First-principles data

When KAgZn3S2O2 (Cm) is calculated with r2SCAN (remark: doubtful), the hole effective mass (harmonic mean over directions) is 0.800 m_0.

We ran r2SCAN on KNaZr2O6 (Cm) (remark: doubtful: two programs disagree under PBEsol) and found that its hole effective mass (harmonic mean over directions) is 6.187 m_0.

We ran PBEsol on AgAlGeSeS$_3$ (P1) (remark: doubtful) and found that its hole effective mass (harmonic mean over directions) is 1.437 m_0.

We ran PBEsol on NaAsSe$_3$ (C2/m) and found that its hole effective mass (harmonic mean over directions) is 0.232 m_0, its modulus of rigidity (Hill average) is 4.62 GPa, its VRH-averaged elastic modulus E is 13.00 GPa, its ν (Hill average) is 0.407 and its longitudinal sound velocity v$_l$ (polycrystalline) is 2.631 km/s.

We ran HLE17 on Ca$_4$Mg$_2$SSe$_5$ (C2/m) and found that its hole effective mass (harmonic mean over directions) is 0.568 m_0.

When YSc2InN4 (P4mm) is calculated with MS0, the hole effective mass (harmonic mean over directions) is 0.405 m_0.

We ran PBEsol on TiSi$_3$C$_4$ (P3m1) and found that its hole effective mass (harmonic mean over directions) is 0.725 m_0, its modulus of rigidity (Hill average) is 89.34 GPa, its VRH-averaged elastic modulus E is 234.0 GPa, its C$_{11}$ is 415.0 GPa and its C$_{12}$ is 112.2 GPa.

We ran r2SCAN+D3(BJ) on InSbCl$_6$ (P312) and found that its hole effective mass (harmonic mean over directions) is 1.880 m_0.

We ran PBEsol on Rb$_2$CaMgAs$_2$ (P-4m2) (remark: doubtful) and found that its hole effective mass (harmonic mean over directions) is 1.743 m_0.

We ran TASK on CaNbNO2 (P4mm) (remark: doubtful) and found that its hole effective mass (harmonic mean over directions) is 0.659 m_0.

We ran PBEsol on In$_3$BP$_3$Sb (Amm2) and found that its hole effective mass (harmonic mean over directions) is 0.081 m_0, its modulus of rigidity (Hill average) is 36.00 GPa, its VRH-averaged elastic modulus E is 92.17 GPa, its ν (Hill average) is 0.280 and its Vickers hardness predicted by an empirical model is 5.436 GPa.

When As₂STeSe (P2/m) is calculated with optB86b-vdW (remark: doubtful), the hole effective mass (harmonic mean over directions) is 0.326 m_0.

When In2AlGaSe4 (P1) is calculated with LDA (remark: doubtful: it relaxed to a cell whose proportions differ from the given one's by over 8%), the hole effective mass (harmonic mean over directions) is 0.493 m_0 and the max. Γ phonon freq. (computed cell) is 374.8 cm-1.

We ran r2SCAN on Bi$_3$Sb$_3$WO$_{12}$ (R3) and found that its hole effective mass (harmonic mean over directions) is 1.248 m_0, its max. Γ phonon freq. (computed cell) is 848.1 cm-1 and its alloy formation enthalpy from the R-3 parent compounds Bi$_6$WO$_{12}$ and Sb$_6$WO$_{12}$ is 9.157 meV/atom.

We ran PBEsol on ThOsH$_6$ (R-3m) (remark: doubtful) and found that its hole effective mass (harmonic mean over directions) is 1.684 m_0.

We ran r2SCAN on K$_3$RbAg$_2$Bi$_2$ (Pm) and found that its hole effective mass (harmonic mean over directions) is 1.622 m_0.

When MgHgZnTe$_3$ (Pmm2) is calculated with LDA, the hole effective mass (harmonic mean over directions) is 0.154 m_0.

When MgSiAs2 (Pna21) is calculated with r2SCAN+D3(BJ), the hole effective mass (harmonic mean over directions) is 0.345 m_0.

We ran r2SCAN on CsRb2Au3Sb2 (R-3m) and found that its hole effective mass (harmonic mean over directions) is 0.476 m_0.

We ran SOGGA on W$_4$Se$_3$STe$_4$ (Cm) and found that its hole effective mass (harmonic mean over directions) is 1.234 m_0.

When Pb$_2$Sb$_2$O$_7$ (C2/m) is calculated with SOGGA (remark: doubtful), the hole effective mass (harmonic mean over directions) is 1.772 m_0.

We ran r2SCAN on AlZn$_2$SbSO$_5$ (P1) and found that its hole effective mass (harmonic mean over directions) is 1.161 m_0.

We ran LDA on Cd4Bi6O13 (Amm2) and found that its hole effective mass (harmonic mean over directions) is 1.521 m_0.

We ran LDA on LiLaRhSb (F-43m) and found that its hole effective mass (harmonic mean over directions) is 0.315 m_0.

When Mg$_2$SiGeSe$_6$ (R3) is calculated with r2SCAN, the hole effective mass (harmonic mean over directions) is 0.523 m_0, the max. Γ phonon freq. (computed cell) is 336.3 cm-1 and the alloy formation enthalpy from the R-3 parent compounds MgGeSe$_3$ and MgSiSe$_3$ is 0.866 meV/atom.

When Ga$_2$Y$_3$N$_5$ (R3m) is calculated with PBEsol, the hole effective mass (harmonic mean over directions) is 4.164 m_0.

When SrCaSn$_2$O$_6$ (Imm2) is calculated with PBEsol (remark: doubtful), the hole effective mass (harmonic mean over directions) is 1.905 m_0.

We ran r2SCAN on GaNbO4 (F-43m) (remark: doubtful) and found that its hole effective mass (harmonic mean over directions) is 3.838 m_0.

We ran HSEsol on ordered Mg$_{0.5}$Hg$_{0.5}$S (Pmc2$_1$) and found that its hole effective mass (harmonic mean over directions) is 0.560 m_0.

When Ga$_2$Al$_2$P$_3$Sb (P3m1) is calculated with MN15-L (remark: doubtful: the gap is so narrow that the bands may be inverted), the hole effective mass (harmonic mean over directions) is 0.225 m_0.

When BaCa3Se4 (Cmmm) is calculated with r2SCAN, the hole effective mass (harmonic mean over directions) is 0.491 m_0.

When HfTiN2O (I4mm) is calculated with HLE17 (remark: doubtful), the hole effective mass (harmonic mean over directions) is 0.607 m_0.